- monoclinic HfO2 (P21/c), Mg on Hf's site next to Sn on Hf's site, charge -1, spin 1/2, about C1 symmetry, nucleus: Hf with 7 O at 2.03 to 2.21 Å, 2.17 Å from the atom with the most spin: r2SCAN on HSE06 geometries (remark: this charge is never the stable one) Voronoi atomic spin population ρ -0.013 electrons
- 4H-SiC (P6_3mc, No. 186), Mo_{Si}, 4H polytype, charge -1, spin 3/2, on the quasi-cubic site of Si, about Cs symmetry, nucleus: Si with 4 C at 1.85 to 1.91 Å, 3.06 Å from the atom with the most spin, mean of 3 alike: HSE06 hybrid DFT Voronoi atomic spin population ρ 0.019 electrons, s contribution to the site's PAW-sphere spin magnetisation 0.005 electrons, N_p↑ − N_p↓ in the atom's PAW sphere 0.006 electrons, d-orbital spin population in the atom's PAW sphere 0.002 electrons
- diamond cubic Si (Fd-3m), Cl on Si's site, charge 0, spin 1/2, about C1 symmetry, nucleus: Si with 4 Si at 2.35 to 2.36 Å, 6.81 Å from the atom with the most spin: HSE06 hybrid DFT (remark: may be spin-contaminated) Voronoi atomic spin population ρ -0.030 electrons, s contribution to the site's PAW-sphere spin magnetisation -0.004 electrons, N_p↑ − N_p↓ in the atom's PAW sphere -0.005 electrons, d-orbital spin population in the atom's PAW sphere -0.002 electrons
- diamond-cubic Ge (Fd-3m), Hg on Ge's site, at the measured lattice, charge -1, spin 1/2, about Cs symmetry, nucleus: Ge with 4 Ge at 2.43 to 2.46 Å, 6.26 Å from the atom with the most spin: r2SCAN on HSE06 geometries (remark: probably depends on the cell's size; sensitive to the k-mesh) Voronoi atomic spin population ρ 0.016 electrons
- monoclinic ZrO2 (P2_1/c, No. 14), Nb_{Zr}-La_{Zr} associate, charge +1, spin 1/2, about C1 symmetry, nucleus: Nb with 7 O at 1.87 to 2.30 Å, part of the defect, 4.65 Å from the atom with the most spin: PBEsol on HSE06 geometries (remark: a lower, rearranged state exists) Voronoi atomic spin population ρ 0.000 electrons